* the gas-phase dissociative ionization e⁻ + InPhCl2 → InPhCl⁺ + Cl + 2 e⁻: B2GP-PLYP-D3(BJ)//ωB97X-D3(BJ) (remark: not checked against measurements) Eth (thermochemical, 0 K) 10.66 eV
* the gas-phase dissociative ionization e⁻ + SiFBr2I → SiFBr2 + I⁺ + 2 e⁻: CCSD(T)//ωB97X-D3(BJ) (remark: not checked against measurements) Eth (thermochemical, 0 K) 13.33 eV
* gas-phase electron-impact dissociative ionization e + TiOCl2 → TiOCl⁺ + Cl + 2e: r2SCAN-D4//ωB97X-D3(BJ) (remark: not checked against measurements) Eth (thermochemical, 0 K) 12.60 eV
* gas-phase DEA reaction AlClBr2 + e⁻ → AlClBr⁻ + Br: B2GP-PLYP-D3(BJ)//ωB97X-D3(BJ) (remark: not checked against measurements) Eth (thermochemical, 0 K) 1.84 eV
* gas-phase DEA reaction SbF2Cl + e⁻ → SbF2⁻ + Cl: B2GP-PLYP-D3(BJ)//ωB97X-D3(BJ) (remark: not checked against measurements) Eth (thermochemical, 0 K) 2.23 eV
* gas-phase dissociative electron attachment e⁻ + AlMe3(CO) → AlMe3⁻ + CO: B2GP-PLYP-D3(BJ)//ωB97X-D3(BJ) (remark: not checked against measurements) Eth (thermochemical, 0 K) 0.41 eV
* gas-phase dissociative ionization e⁻ + AsEt3 → AsEt2 + C2H5⁺ + 2 e⁻: B2GP-PLYP-D3(BJ)//ωB97X-D3(BJ) (remark: not checked against measurements) Eth (thermochemical, 0 K) 10.68 eV
* gas-phase ion-pair formation e⁻ + RhCp(CO)(PMe3) → RhCp(CO)⁻ + PMe3⁺ + e⁻: ωB97M-V//ωB97X-D3(BJ) (remark: not checked against measurements) Eth (thermochemical, 0 K) 8.82 eV